DFT results

Formula  Symmetry  System  Theory  Result
Zn2Ge3O8  C2/m  -  DFT-PBEsol  static k value 11.6
Ca3CdO4  R-3m  -  DFT-PBEsol  formation energy per atom -2.58 eV atom⁻¹
SnInBiTe4  -  two-dimensional structure, uniaxial strain of +3% parallel to the shortest primitive vector  DFT-PBEsol  average nearest-neighbor distance 2.956 Å; vertical distance between the top and bottom atoms 10.74 Å; minimum first-shell coordination distance d_min of Bi 2.991 Å; d_max from Bi to its first coordination shell 3.255 Å; in-plane transverse strain -0.860 %
TaFe6Al  P4/mmm  -  LAK  mean density of states in a window of roughly ±0.2 eV centred on E_F 0.577 states/eV per atom; spin polarization near the Fermi level -22.38 %; largest atomic spin magnetic moment 2.494 Bohr magnetons